First-principles data

DFT (PBEsol) gives ZrZnCu4 (No. 216) a formation energy of -0.18 eV/atom.
DFT (r2SCAN) gives CdHgMg5S7 (No. 160) a formation energy of -1.33 eV/atom.